Simulation summary

formula  space group  functional  remark  E_form [eV per atom]
ScNiCuAl  P-3m1  DFT (LDA)  doubtful: it includes the strain energy of another functional's geometry  -0.5